Calculated properties

Formula & Symmetry & Case & Theory & Result \\
\hline
Ir$_{3}$TaSi$_{2}$ & P4/mmm & - & PBEsol & D(E) averaged from about 0.4 eV below to about 0.4 eV above E$_{F}$ 0.477 states/eV per atom; Hill shear modulus 123.3 GPa; Young's modulus (Voigt–Reuss–Hill average) 324.0 GPa; elastic stiffness c11 535.0 GPa; elastic stiffness c12 104.5 GPa; elastic stiffness c13 222.5 GPa \\
HfTi4Mo3Si8 & Pmm2 & Ge substituting for Si (site 2 of 4), 1 in 16 & HSE06 & D(E) averaged from about 0.4 eV below to about 0.4 eV above E$_{F}$ 0.367 states/eV per atom \\
Hf$_{6}$CN$_{5}$ & R$\bar{3}$ & neutral antisite carbon on the nitrogen sublattice (site 2 of 3), supercell of 48 atoms & HISS & D(E) averaged from about 0.4 eV below to about 0.4 eV above E$_{F}$ 0.169 states/eV per atom \\
Al$_{9}$Cu$_{2}$Ir & P4/mmm & neutral copper vacancy, supercell of 48 atoms & optB88-vdW & D(E) averaged from about 0.4 eV below to about 0.4 eV above E$_{F}$ 0.326 states/eV per atom \\
MoP$_{2}$ & Cmc2$_{1}$ & arsenic substitutional on phosphorus (5-fold site), 4.17% As-doped & r2SCAN+SOC & D(E) averaged from about 0.4 eV below to about 0.4 eV above E$_{F}$ 0.164 states/eV per atom \\
PtTaSe$_{3}$Te & Cm & niobium substitutional on tantalum, 25% Nb-doped & rVV10 & D(E) averaged from about 0.4 eV below to about 0.4 eV above E$_{F}$ 0.505 states/eV per atom \\
Ga$_{6}$VTi$_{5}$ & Immm & - & HSE06 & D(E) averaged from about 0.4 eV below to about 0.4 eV above E$_{F}$ 0.421 states/eV per atom \\
Y$_{3}$CaLi$_{2}$S$_{6}$ & C2/m & - & HSE06 & D(E) averaged from about 0.4 eV below to about 0.4 eV above E$_{F}$ 0.203 states/eV per atom; Hill shear modulus 39.51 GPa; Young's modulus (Voigt–Reuss–Hill average) 97.23 GPa; frequency of the highest optical mode at Γ in the computed cell 303.6 cm-1; CaYS$_{2}$–LiYS$_{2}$ mixing energy (R$\bar{3}$m endmembers as reference) -0.518 meV atom⁻¹; isotropic Poisson ratio (VRH) 0.230 \\